Computed values

Q: What does DFT-PBEsol give for planar-constrained layered-hexagonal GaN:As (As on 2.08% of anion sites) (stress-free, Ga48N47As cell) (remark: not checked against measurements)?
A: The lattice constant a is 3.319 Å and the lattice constant c is 4.800 Å.

Q: What does DFT-r2SCAN give for an O atom (bonded to 4 In at 2.14 to 2.26 Å) in amorphous ternary oxide containing indium and zinc in a mole ratio of 5 to 1 (defect-free, quenched sample 5) (remark: such values missed their lab check; a learned potential made the glass; the sign means little, as η is near 1)?
A: The quadrupole coupling C_Q of ¹⁷O is -1.88 MHz and the field-gradient asymmetry η is 0.98.

Q: What does r²SCAN with HSE06 band edges give for interstitial Co in ZnInGaO4 in R3m (with the pure elements as reservoirs) (remark: a lower state may be missing; not checked against measurements)?
A: The formation energy with Fermi level in mid gap is 0.67 eV and the most stable charge with Fermi level in mid gap is 2 e.

Q: What does PBEsol on r²SCAN geometries give for solute Y atoms in MoSi2 in I4/mmm (rich limits set by the pure elements or spontaneous vacancies, ignoring other compounds) (remark: the same calculation in r2SCAN missed its lab check; may not be converged with the cell's size; this route is in doubt)?
A: The equilibrium activation energy of diffusion by Mo vacancies, from its most stable site (Mo-rich) is 10.44 eV and the equilibrium activation energy of diffusion by Mo vacancies, from its most stable site (Si-rich) is 7.56 eV.